DFT results

calcium metavanadate (CaV₂O₆) (C2/m, no. 12), (110)-oriented surface, 13.8 Å thick film by GGA-PBEsol → VBM depth below vacuum 7.26 eV
IrCo (R3̄m, no. 166) by MACE-MPA-0 (machine-learned potential) → cell volume per atom 13.0 Å³/atom
ordered Sn₀.₅Ge₀.₅O₂ (001) (P2₁/c, no. 14), 7.4 Å thick film by PBE+D3(BJ) → VBM depth below vacuum 7.35 eV
ordered Si₀.₇₅Ge₀.₂₅ (P4̄m2, no. 115) by SCAN → cell volume per atom 20.6 Å³/atom
Ba₂SrPbF₄Cl₂I₂ (Pm, no. 6) by SevenNet-l3i5+D3(BJ) (machine-learned potential) → formation energy from the elements -2.89 eV per atom
CoTc (P4/mmm) by MACE-MPA-0 (machine-learned potential) → cell volume per atom 12.5 Å³/atom
ordered AlAs₀.₅Sb₀.₅ (010) (Cm, no. 8), 7.9 Å thick film by GGA-PBEsol → average nearest-neighbor distance 2.592 Å, distance between the top and bottom atomic planes of the slab 5.758 Å, separation of the closest pair of atoms 2.491 Å
copper germanium telluride (Cu₂GeTe₃) (Imm2, no. 44), (100)-oriented surface, 8.5 Å thick film by GGA-PBEsol → electron work function 4.92 eV
AlCu (110) (P4/mmm, no. 123), 11.8 Å thick film by r²SCAN → N(E) within ~0.2 eV of E_F 0.317 states/eV per atom
Mg₃AsSb (Pmm2, no. 25), neutral Mg self-interstitial, 30-atom cell, chemical potentials of the pure elements by PET-OMat-S (machine-learned potential) → formation enthalpy 0.40 eV
PdZnAl, (110) slab, about 8 Å thick, with gallium in place of the outermost zinc by optB86b-vdW → electron work function 4.59 eV
Na₂PdI₂Br₄ (I4/mmm, no. 139) by rev-vdW-DF2 → cell volume per atom 32.0 Å³/atom
ordered AlP₀.₄As₀.₆ (100) (I4̄m2, no. 119), 4.0 Å thick film by r²SCAN → electron affinity (EA) 3.53 eV
FeSiAs (F4̄3m, no. 216), neutral As antisite on the Si site, 24-atom supercell by AM05 → N(E) within ~0.4 eV of E_F 0.605 states/eV per atom
indium bismuthide (InBi) (Immm, no. 71) by LDA (remark: doubtful: it includes the strain energy of another functional's geometry) → formation energy from the elements 0.01 eV per atom
orthorhombic lanthanum scandate (100), 8.6 Å thick film by GGA-PBEsol → electron affinity (EA) 2.10 eV